First-principles data

1. one O2 molecule on free-standing graphene with a divacancy whose 4 rim atoms are replaced by O, in its physisorption well: RPBE-D3(0) on r2SCAN+rVV10 geometries net spin moment 1.96 Bohr magnetons
2. 4H-SiC, S replacing C next to vanadium replacing Si, 4H polytype, 0 charge state, Cs symmetry close to C_3v: HSE06 at r2SCAN's lattice average distance between the defect S atom and 3 neighboring Si atoms 2.168 Å
3. rearranged form of fluorinated monoclinic HfO2(-111), with F, then modified (O replaced by 2 F: 4.6 per nm²), recoil ejection of HfF4 from the surface, kick along the outward normal to the group HfF4 as a whole with ligands that it shared with its neighbours, which has 2 Hf-F and 2 F-Hf bonds to the surface and whose Hf lies 1.26 Å below the highest atom, 1.31 nm² cell at 0 K, one trajectory after a recoil of 4.253 eV: r2SCAN molecular dynamics (remark: may be off, as the trajectory didn't conserve energy well) net restoring force F acting on the recoiling HfF4 at 467.03 fs 0.10 eV/Å, net restoring force F acting on the recoiling HfF4 at 578.03 fs 0.07 eV/Å, net restoring force F acting on the recoiling HfF4 at 695.02 fs 0.07 eV/Å
4. OH⁻/N(CH3)4⁺ etching of the Ge-H bond of the GeH2(SiH3)-H cluster (model for SiGe) in water, direct mechanism with no adduct intermediate, 3 additional explicit waters, preformed etchant complex at 1 mol/L: r2SCAN-D4/SMD//B3LYP-D4 (remark: this method missed its lab check) Gibbs free energy of association of the separated reactants into the reactant complex at 25 °C 25.6 kJ mol⁻¹, ΔG(INT) relative to isolated reactants (bond cleaved, new group on central atom, T = 25 °C) 103.9 kJ mol⁻¹, product-complex free energy at 25 °C, referenced to the free reactants 11.2 kJ mol⁻¹
5. displacement of 3 H2O from [Hg(C2H7NO)(H2O)3]²⁺(aq) by C2H7NO(aq) to form [Hg(C2H7NO)2]²⁺(aq), ligand, in any protonation state: ethanolamine: ωB97M-V/C-PCM//B3LYP-D4 with no outer waters (remark: the same calculation in ωB97M-V/SMD missed its lab check) log₁₀ K_bind (25 °C) 14.7
6. amorphous In-Ga-Zn oxide (In:Ga:Zn = 3:1:1), O atom (bonded to 2 In and 2 Ga; 2.82 Å from the defect) at interstitial H (charge +1; as a hydroxyl; nearest metals Zn at 2.2 Å, In at 2.4 Å, In at 2.6 Å, Ga at 2.6 Å and In at 2.9 Å): HSE06 on r2SCAN geometries (remark: such values missed their lab check; a learned potential made the glass) ¹⁷O QCC (C_Q) -1.91 MHz
7. (101) face of alpha-cristobalite SiO2 carrying 4.9 hydroxyls per square nanometre as single silanols, Sb atom (in a molecule with no bond to the surface; bonded to 3 O) of intact adsorbed Sb(OEt)3, adsorbed at an areal density of 0.61/nm²: HSE06 ΔSCF on r2SCAN+rVV10 geometries (remark: not checked against measurements; less sure, as electrons probably drifted into a level that the hole pulls down) core-level Sb 3d5/2 binding-energy shift (relative to Sb bonded to 3 O in gaseous Sb(OEt)3) 0.04 eV
8. HfZrO4 [Pc], (Al_{Zr} + Y_{Hf}) complex, ordered phase of the alloy, minimum-energy defect configuration at each q: HSE06 (remark: not checked against measurements) trace of the relaxation volume tensor for q = -2, E_F at the VBM 5.2 Å3, relaxation volume (charge state -2, electron reservoir at the CBM) 1.7 Å3, biaxial strain coefficient of the formation energy ((001) plane, tensile strain positive) in charge state -2, Fermi energy at the valence-band maximum -74 meV/%, strain coefficient of the formation energy for uniaxial stress along [100], tension positive, charge state q = -2, E_F = VBM -8 meV/%